DFT results

At the LDA level, CuIn2GeO6 (P-6m2, #187) (+3% biaxial strain in (11-20), no Poisson relaxation) shows a calculated electronic band gap of 0.00 eV.
At the HSE06 level, TiP2S6 (Fdd2, #43) shows a calculated electronic band gap of 2.43 eV.
At the HSE06 level, Pb2ZrTiO6 (P4mm) (-2% biaxial strain in the (001) plane) shows a calculated electronic band gap of 2.97 eV.
At the GW (G0W0 from PBEsol) level, Li2HfO3 (C2/m) (+3% biaxial strain in the (001) plane) shows a calculated electronic band gap of 6.24 eV.
At the HSE06@PBE level, SrZrO3 (Amm2) shows a calculated electronic band gap of 5.45 eV.
According to WC, Mg3VN3 (Cmcm, #63) has a calculated electronic band gap of 0.54 eV.
At the r2SCAN level, TaSiCSn (Pmm2, #25) (-0.5% [001] uniaxial strain) shows a calculated electronic band gap of 0.00 eV.
At the r2SCAN+rVV10 level, HfTi2N3 (Immm, #71) shows a calculated electronic band gap of 0.00 eV.
According to RPBE, HfNbO4 (I41/amd, #141) has a calculated electronic band gap of 0.00 eV.
At the r2SCAN level, LiLaHfTiO6 (F-43m, #216) shows a calculated electronic band gap of 2.92 eV.
At the AM05 level, GaBP2 (P-4m2) shows a calculated electronic band gap of 0.26 eV.
In the lab, MgO (Fm-3m) shows a band gap of 7.7 eV (approximate). According to GW (G0W0 from PBEsol), zinc-blende MgO has a calculated electronic band gap of 5.79 eV.
Experiment gives ZnS (P63mc) a band gap of 3.91 eV (2H, 2 K, gap at Gamma). According to HSE06, wurtzite ZnS has a calculated electronic band gap of 3.54 eV.
At the HSE06@PBE level, ordered Ge0.5Si0.5O2 (P-421m, #113) shows a calculated electronic band gap of 4.96 eV.
At the r2SCAN level, a 2D sheet of GaTe shows a calculated electronic band gap of 1.79 eV.
According to HSE06, GaSc3N4 (Pmm2) has a calculated electronic band gap of 2.23 eV.